First-principles data

formula	space group	theory	formation energy from the elements [eV/atom]
Nb6PtTa	Amm2	DFT (r2SCAN)	-0.23
Mo3NPd	Pm-3m	DFT (r2SCAN)	-0.14
Co2PdTa4Se12	C2/m	r2SCAN+rVV10	-0.77
CoGe3	I41/acd	DFT (r2SCAN)	0.09
Cu2PdPt	P4/mmm	DFT (r2SCAN)	-0.14
ClMnO4Tc	C2/m	r2SCAN+U	-1.71
B2H8Mn	I41/acd	DFT (r2SCAN)	-0.12
Cl6NiRbSc	P312	r2SCAN+U+rVV10	-1.93
MgCd2UO6	P21/c	DFT (r2SCAN)	-2.43
Fe3MgO12Sr4	Im-3m	r2SCAN+U	-2.29
EuAl2Br8	P2/c	r2SCAN+rVV10	-1.56
RaSr2Sb2	P-3m1	r2SCAN+rVV10	-1.23
CsLi2ICl2	P21/m	r2SCAN+rVV10	-1.94
Cl6KMg2Na	C2/c	r2SCAN+rVV10	-2.15
La4SnS3	I4/mmm	r2SCAN+rVV10	-2.04
Au3InMg2Sr3	Amm2	DFT (r2SCAN)	-0.66
MnSi2Zr6	P-62m	DFT (r2SCAN)	-0.48
Ni2Pt	Cmcm	DFT (r2SCAN)	-0.10
Al5Ge	Cmmm	DFT (r2SCAN)	0.10
AgCu2Se4V	P-42m	DFT (r2SCAN)	-0.52
Ir	R-3m	DFT (r2SCAN)	0.06
BaS3Ti	Cc	DFT (r2SCAN)	-1.95
TlInUCl6	P-31c	r2SCAN+U	-1.65
GeIn2Li2S6	Cc	DFT (r2SCAN)	-0.93